Simulation summary

a-InGaZnO4 (cooling rate 270 K/ps), Zn atom (bonded to 4 O at 1.91 to 2.09 Å), no defects, quench #5
functional: LAK on r²SCAN geometries
remark: such values missed their lab check; a learned potential made the glass
C_Q(⁶⁷Zn): 25.1 MHz